First-principles data

cubic Gd3SnC (Pm-3m) / PBEsol / density 8.612 g/cm³ / mean distance to the nearest neighbour 2.642 Å / lattice constant a 4.879 Å / mean distance from the C site to its 6 nearest neighbours 2.440 Å [expt.: a = 4.93 Å (cubic antiperovskite)]
tetragonal Nb2TaVSi4Sb4 (I4mm) / r2SCAN / density 7.894 g/cm³ / mean distance to the nearest neighbour 2.669 Å / lattice constant a 5.136 Å / lattice constant c 16.22 Å / mean distance from the Si site to its 8 nearest neighbours 2.609 Å